{"formula": "Sc5ZrSb6", "sg": "C2/m", "case": "(010) surface, 18.4 Å film", "xc": "r²SCAN", "electronic DOS in a window of about ±0.2 eV centered on the Fermi energy [states/eV per atom]": 0.299}
{"formula": "In₂Sn₅", "sg": "Immm, no. 71", "case": "(100) face, d_slab = 8.4 Å", "xc": "GGA-PBEsol", "electronic DOS in a window of about ±0.2 eV centered on the Fermi energy [states/eV per atom]": 0.484}
{"formula": "Y₅CuTe₄", "sg": "I4/m, no. 87", "case": "(110) face, d_slab = 20.1 Å", "xc": "r²SCAN+SOC", "remark": "doubtful: the average over energy may be far from the value at the Fermi level itself, and can even change the other way", "electronic DOS in a window of about ±0.2 eV centered on the Fermi energy [states/eV per atom]": 0.395}
{"formula": "CoAg₃Cu₂", "sg": "P3m1, no. 156", "case": "(112̄0) face, d_slab = 8.2 Å", "xc": "HSE", "electronic DOS in a window of about ±0.2 eV centered on the Fermi energy [states/eV per atom]": 0.300, "spin polarization near EF [%]": -1.15, "largest on-site spin moment [μ_B]": 2.059}
{"formula": "NiSn4", "sg": "P4/nbm", "case": "(100) surface, 6.3 Å film", "xc": "GGA-PBEsol", "remark": "doubtful", "electronic DOS in a window of about ±0.2 eV centered on the Fermi energy [states/eV per atom]": 0.257}
{"formula": "CuAu₅Sn₄", "case": "(110)-oriented film, thickness ~12 Å, Si replacing the outermost Sn atoms", "xc": "HSE", "electronic DOS in a window of about ±0.2 eV centered on the Fermi energy [states/eV per atom]": 0.358}
{"formula": "Ta₅Fe", "sg": "P4/mmm, no. 123", "case": "(101) face, d_slab = 12.1 Å", "xc": "MS-B86bl", "electronic DOS in a window of about ±0.2 eV centered on the Fermi energy [states/eV per atom]": 0.927, "spin polarization near EF [%]": -0.67, "largest on-site spin moment [μ_B]": 1.313}
{"formula": "Ru4Pt", "sg": "P63/mmc", "xc": "HSE", "electronic DOS in a window of about ±0.2 eV centered on the Fermi energy [states/eV per atom]": 0.771}
{"formula": "W₂IrPt", "sg": "P4/mmm, no. 123", "xc": "OFR2", "electronic DOS in a window of about ±0.2 eV centered on the Fermi energy [states/eV per atom]": 0.576, "mean magnitude of the group velocity on the Fermi surface [10⁵ m/s]": 4.969}
{"formula": "PtSbAs", "sg": "P2₁/c, no. 14", "case": "(001) face, d_slab = 6.3 Å", "xc": "GGA-PBEsol", "electronic DOS in a window of about ±0.2 eV centered on the Fermi energy [states/eV per atom]": 0.442}
{"formula": "V₂Fe₃Si", "sg": "P6₃/mmc, no. 194", "case": "(101̄0) face, d_slab = 4.0 Å", "xc": "GGA-PBEsol", "electronic DOS in a window of about ±0.2 eV centered on the Fermi energy [states/eV per atom]": 1.157, "spin polarization near EF [%]": -26.98, "largest on-site spin moment [μ_B]": 2.486}
{"formula": "Au₂CuIn", "sg": "I4/mmm, no. 139", "case": "(100) face, d_slab = 8.3 Å", "xc": "BEEF-vdW", "electronic DOS in a window of about ±0.2 eV centered on the Fermi energy [states/eV per atom]": 0.320}